According to r²SCAN+rVV10, silicon monotelluride (space group Cmc2$_{1}$) has a m*$_{e}$ (∥ layers) of 0.23 mₑ, a m$_{e}$* (DOS) of 0.53 mₑ, a N$_{C}$ (300 K) of 9.8e+18 per cm³, an energy separation between the two lowest conduction bands of 0.92 eV, a m$_{h}$ of 0.66 mₑ and an in-plane hole effective mass of 0.54 mₑ.
According to r²SCAN+U, GaCrGeO6 (space group P42nm) has a shear elastic modulus of 123 GPa, a tensile modulus of 314 GPa, a Poisson ratio (ν) of 0.28, a crystallographic density D$_{x}$ of 5.64 g/cc, an incompressibility K of 233 GPa and a universal anisotropy of 1.2.
At the DFT-r2SCAN level, PdAu6 (space group R-3m) shows an electric field gradient V$_{zz}$ at Pd of -0.51 ×10²¹ V/m², a Pd-site field-gradient asymmetry parameter of 0.00, an absolute value of the nuclear quadrupole coupling constant of palladium of 8.17 MHz and a highest ν$_{NQR}$(Pd) of 2.45 MHz.
According to DFT-r2SCAN, Sr4RhTi3O12 (space group C2/m) has a μ_Rh of 0.48 μB.